Task: estimate the AM05 result for Cu₃AuSn₄Sb₄ [P4̄3m].
Answer: mixing energy relative to AuSnSb and CuSnSb in the F4̄3m structure 8.272 meV per atom